{"formula": "B2 Fe5", "sg": "No. 65", "case": "double counting: fixed, kelvin: 600", "xc": "r²SCAN+DMFT at 600 K with a fixed double counting, paramagnetic", "DMFT spectral gap in the paramagnetic state [eV]": 0.0}
{"formula": "As1 Bi3 Se3", "sg": "No. 11", "xc": "r2SCAN", "average volume per atom [Å³ per atom]": 30.9}
{"formula": "Cu2AlBS4", "sg": "I-4", "xc": "HSE06", "average volume per atom [Å³ per atom]": 16.4}
{"formula": "chalcopyrite CaGeN2", "xc": "r²SCANh", "net spin moment [Bohr magnetons per atom]": 0.00}
{"formula": "Ag2 B1 In1 S4", "sg": "No. 82", "case": "(102)-oriented surface", "xc": "r²SCAN+rVV10", "surface formation energy [J m⁻²]": 0.56}
{"formula": "As1 Sb3 Sn2 Zn2", "sg": "No. 5", "case": "(111)-oriented surface", "xc": "r²SCAN+rVV10", "surface formation energy [J m⁻²]": 0.64}
{"formula": "inverse spinel Zn2SnO4", "sg": "No. 74", "case": "put: donor, on: cation, density: saturated, kelvin: 300, level: ddrsh", "xc": "py-sc-fermi, on DD-RSH-CAM's dopant levels and band edges", "log10 of the electron carrier density n (cm⁻³) at 300 K": 16.4, "log₁₀ N_D (dissolved donors, cm⁻³)": 20.2, "depth of E_F below the CBM at 300 K [eV]": 0.12}
{"formula": "Ag1 N2 P1", "sg": "No. 122", "case": "(100)-oriented surface", "xc": "r²SCAN+rVV10", "IP [eV]": 5.55}
{"formula": "K2 O7 Ti3", "sg": "No. 11", "xc": "G0W0 with the Bethe-Salpeter equation (from r²SCAN)", "theoretical G0W0+BSE optical gap [eV]": 4.06, "energy of the lowest-lying direct excitonic state at the G₀W₀+BSE level [eV]": 4.12, "theoretical exciton binding energy E_b accounted for in the optical band gap [eV]": 1.11}
{"formula": "Pb4SnTeS4", "sg": "R3m", "xc": "r2SCAN", "average volume per atom [Å³ per atom]": 27.7}
{"formula": "Ag7 Cd16 Ga8 S32 Tl1", "sg": "No. 8", "case": "(120)-oriented surface", "xc": "r2SCAN", "surface formation energy [J m⁻²]": 0.42}
{"formula": "In4 S5 Se1", "sg": "No. 74", "xc": "the study of doping limits (r²SCAN, against HSE06's band edges)", "p-type doping limit above the VBM [eV]": 0.59, "depth of the n-type pinning level below the bottom of the conduction band [eV]": -0.41, "max(n-type doping limit below CBM, p-type doping limit above VBM) [eV]": 0.59}
{"formula": "Hg1 O1 Sr3", "sg": "No. 221", "case": "(110)-oriented surface", "xc": "r²SCAN+rVV10", "surface formation energy [J m⁻²]": 0.62}
{"formula": "LiCa7(O2)8", "sg": "P1", "case": "(01-1) surface", "xc": "r2SCAN", "remark": "may be polar", "surface formation energy [J m⁻²]": 0.62}
{"formula": "La2 Zn17", "sg": "No. 166", "xc": "RPBE", "remark": "−0.94 eV on another face", "OH adsorption energy using the revised PBE functional of Hammer, Hansen and Nørskov [eV]": -0.72}
{"formula": "As1 Cu1 In2 S2", "sg": "No. 119", "case": "Ag interstitial (Ag_{i})", "xc": "a hydrogen-like model (on r²SCAN's band mass)", "remark": "a hydrogen-like estimate", "donor ionization energy [eV]": 0.01, "min(E_T − E_V, E_C − E_T) for the deepest defect level [eV]": 0.01}
{"formula": "O6 Pr1 Sb1 Ti1", "sg": "No. 149", "xc": "r2SCAN", "average volume per atom [Å³ per atom]": 13.4}
{"formula": "Ga1 Nd1 Zn1", "sg": "No. 186", "xc": "r2SCAN", "heat of formation [eV per atom]": -0.65}
{"formula": "GeSi2O6", "sg": "C2", "xc": "r2SCAN", "ion-clamped dielectric constant (r²SCAN)": 2.54}
{"formula": "Ag7 B24 O40 Tl1", "sg": "No. 1", "xc": "an optimally tuned hybrid with spin-orbit coupling", "theoretical electronic band gap [eV]": 4.96}
{"formula": "Ga4SiS4", "sg": "Pa-3", "xc": "r2SCAN", "shear modulus [GPa]": 34, "Young's modulus E [GPa]": 82}
{"formula": "Ga1 Mo1 O7 V1", "sg": "No. 2", "xc": "r²SCAN+U", "heat of formation [eV per atom]": -2.11}
{"formula": "NdPtSn", "sg": "Pnma", "xc": "r2SCAN", "mean energy for a set of vacant lattice sites [eV]": 1.73}
{"formula": "K3TlPr4Te8", "sg": "R-3m", "case": "neutral Tl vacancy, Tl-rich", "xc": "r²SCAN+rVV10", "E_f [eV]": 1.60}